Calculated properties

Within LDA+U, Li₂PbTiO₄ (I4̄m2) (remark: doubtful) is found to have a mean electron effective mass of 0.89 m_e.